DFT results

Formula  System  Method  Remark  E<sub>seg</sub> relative to the most stable site in bulk Mo (negative if bound) [eV]
C interstitial at the asymmetric Σ23 (5 -14 3)/(-5 -13 6) grain boundary in bcc Mo (40.5° misorientation)  site ranked 34 of 82 from the most stable by a learned potential, 0.66 solute atoms per nm²  r2SCAN meta-GGA  not checked against measurements  -1.49